DFT results

LiOsF6 (R-3) was studied in HSE06 hybrid DFT, where its computed band gap equals 3.5 eV.
LuYO4 (#8) was studied in r2SCAN meta-GGA, where its volume equals 12 Å³/atom.
A neutral N vacancy (site 2 of 2) in ScTi5N6 (C2/m) (36-atom cell, from the pure elements) was studied in DFT-LDA (remark: doubtful: it includes the strain energy of another functional's geometry), where its formation energy equals 3.6 eV.
A (100) film of Tl2HSBr (about 12 Å thick (on the ordered crystal's own axes), with In for the outermost Tl) was studied in r2SCAN meta-GGA, where its computed band gap equals 2.0 eV.
Within r2SCAN meta-GGA, Ti24Al8C15P (#156) is found to have a density of states within about 0.4 eV of the Fermi level of 0.311 states/eV per atom.
Within DFT (PBEsol), RbKPb2Sb2 (#8) (remark: doubtful: the gap is so narrow that the bands may be inverted) is found to have a mean electron effective mass of 0.22 m_e.
Within DD-RSH-CAM, sulfur on the iodine site (SI) in Rb3OI (#221) (on 1 of 8 sublattice sites) (remark: doubtful: the k-mesh, or the interpolation on it, may be too coarse) is found to have a computed widest gap near the Fermi level of 2.232 eV.
A neutral vacant scandium site (VSc) (next to 3 Se and 3 Te) in ScSbSe2Te (#1) (simulation box of 40 atoms) was studied in HSE06+D3(BJ), where its computed gap between filled and empty levels equals 0.000 eV.
Ti3MoN2(100) (#12) (4.2 Å thick film) was studied in r2SCAN meta-GGA, where its work function equals 3.1 eV.
A neutral vacant oxygen site (VO) in Mn3O4 (#88) (simulation box of 28 atoms) was studied in r2SCAN meta-GGA, where its net spin moment of the cell equals 12 μB and its largest spin moment on one atom equals 4.484 μB.
Within rev-vdW-DF2, Se4TeO (#5) is found to have a formation energy of -0.1 eV/atom.
Within DFT (PBEsol), Ca2MgO3(001) (#71) (14.6 Å thick film) is found to have an electron affinity of 1.2 eV.
Within DFT (PBEsol), a neutral vacant antimony site (VSb) in NaBa3SbO6 (#167) (44-atom supercell, elemental reference states) is found to have a formation energy of 12.2 eV.
A neutral silver-on-bismuth antisite defect (AgBi) in Pd6AgBi (#123) (simulation box of 32 atoms) was studied in DFT (PBEsol), where its density of states within about 0.4 eV of the Fermi level equals 0.863 states/eV per atom.
Palladium on the silicon site (PdSi) in Hf3Si2 (#127) (x_Pd = 12.5%) was studied in HSE06 hybrid DFT, where its density of states within about 0.4 eV of the Fermi level equals 0.574 states/eV per atom.
Within r2SCAN meta-GGA, a neutral vacant sulfur site (VS) (site 2 of 2) in La4PtSeS2 (#10) (32-atom supercell, elemental reference states) is found to have a formation energy of 5.3 eV.